Computed values

With DFT-LDA, we obtain for trigonal As4Ga3In3P2 [P3m1] a volume of 23.9 Å³ per atom.
With DFT (PBEsol), we obtain for trigonal CdPbSe2 [P3m1] (at 6 GPa) a volume of 28.7 Å³ per atom.
Calculations on CdHgSe2 [P-4m2] with TM yield a volume of 28.9 Å³ per atom.
With DFT-LDA, we obtain for PdNiGe [P4/nmm] a volume of 13.0 Å³ per atom.
Calculations on tetragonal Pb2Pd2Sr [P4/nmm] with DFT (PBEsol) yield a volume of 24.5 Å³ per atom.
Calculations on orthorhombic HLiTe [Pmc2_1] with DFT (PBEsol) yield a volume of 22.3 Å³ per atom.
With SevenNet-0 (machine-learned potential), we obtain for hexagonal chromium titanium aluminium carbide (TiCr2AlC2) [P6_3/mmc] (at 5 GPa) a volume of 10.7 Å³ per atom.
With PET-OMAD-S (machine-learned potential), we obtain for trigonal Al2MoTi3 [P-3m1] (+0.75% uniaxial strain along [0001]) a volume of 15.6 Å³ per atom.